DFT results

crystal, symmetry, system, functional, remark, result, experimental value
In3Pd2RhY2La, Amm2, -, DFT-r2SCAN, -, DOS within ~0.2 eV of EF 0.694 states/eV per atom, -
HfTe5, Cmcm, "uniaxially strained by -4.5% along [100], zero transverse strain", r2SCAN+D3(BJ), doubtful, distance from Hf to its farthest first-shell neighbor 2.948 Å, -
GaInAl4P4As2, Cm, uniaxial [001] strain of +1.5%, DFT-HSE06, -, calculated energy band gap 2.09 eV, -
Mo3VSe5Te3, P3m1, -, PBEsol+DMFT, -, calculated energy band gap 0.00 eV, -
IrFeV4Ta2, Pm, uniaxial [010] strain of +0.5%, optPBE-vdW, -, DOS within ~0.2 eV of EF 0.720 states/eV per atom, -
TiAl3-type Pd3In, I4/mmm, -, HSE12s, -, incompressibility 152 GPa, -
ZnRuMnMo, F-43m, -, PBEsol+DMFT, -, maximum dynamically screened moment of a d shell in the paramagnetic state 1.474 μ_B; largest instantaneous d-shell magnetic moment 2.453 μ_B; quasiparticle mass renormalisation 2.274, -
Fe6ReGe6, P6/mmm, -, DFT-r2SCAN, -, magnetization M 1.11 Bohr magnetons per atom, -
TiIn2Br2I4, C2/m, -, DFT-PBEsol, -, ΔHf -0.89 eV atom⁻¹, -
TaTl2RbSe4, I-42m, -, DFT-r2SCAN, -, elastic stiffness coefficient c13 7.58 GPa; elastic stiffness coefficient c33 32.00 GPa; elastic stiffness coefficient c44 2.53 GPa; Poisson's ratio (Hill) 0.364; polycrystalline longitudinal sound velocity 2.089 km/s; transverse acoustic velocity vT in polycrystalline form 0.965 km/s, -
MgSr2Te3, P-3m1, -, DFT-r2SCAN, -, V/N 33.7 Å³ per atom, -
CdSiBr6, R-3, -, AM05, -, ΔHf -0.65 eV atom⁻¹, -
TaW7, P4/mmm, +1% biaxial strain in the (100) plane, EAM (force field), -, V/N 16.2 Å³ per atom, -
Zn2SeTe, R3m, -, B1WC, -, calculated energy band gap 1.49 eV, "ZnSe0.5Te0.5 (alloy, F-43m): band gap = 2.3 eV"
NbRb3Te4, I-43m, -, DFT-r2SCAN, -, electron effective mass 0.85 mₑ, -
Ni2Pd3Co4, C2/m, -, PET-OMat-S (machine-learned potential), without LO-TO splitting, highest Γ-point phonon frequency 245 cm^-1, -